{"formula": "Cu(100) + 1.0 O/nm² (adsorbed on the bare surface)", "case": "reaction O(g) → O(surface), 1.01 nm² cell", "xc": "r2SCAN+rVV10", "remark": "this method missed its lab check", "mean reaction energy between zero coverage and this coverage [eV]": -5.14}
{"formula": "lone Rh atom adsorbed on Cl-covered Si(100)-2×1 (two Cl per dimer, one on each Si atom)", "xc": "rev-vdW-DF2", "remark": "the same calculation in r2SCAN+rVV10 missed its lab check on metal adatoms; the adatom is metastable, as it's lower once it enters or rearranges the surface; it lies within the top layers, so is no ordinary adatom", "ΔE_ads from the free atom (negative = exothermic) [eV]": -4.931}
{"formula": "amorphous InGaZnO₄ containing an H_i defect", "case": "168-atom sample no. 6, Fermi level at the conduction band minimum, against ½H2", "xc": "HSE06 (relaxed in HSE06)", "remark": "a learned potential made the glass; not checked against measurements", "min. E_f over sites (charge state +1) [eV]": -1.01, "formation energy of the charge -1 defect at its most stable site, with only hydrides counted in the -1 state [eV]": 0.84, "minimum formation energy across sites in the -1 charge state (O–H configuration with two electrons trapped nearby) [eV]": 0.52}
{"formula": "4H-SiC", "sg": "P6₃mc", "case": "Niᵢ defect, 4H polytype, charge +2, spin 1, about C3v symmetry, nucleus: Si with 4 C at 1.87 to 1.91 Å, 3.97 Å from the atom with the most spin, mean of 3 alike", "xc": "DD-PBE0 on HSE06 geometries", "remark": "the isotropic part lacks core polarization", "isotropic hyperfine interaction with the ²⁹Si nucleus [MHz]": -13.1, "anisotropic part b of the silicon-29 hyperfine interaction (where A∥ = a + 2b) [MHz]": -3.01}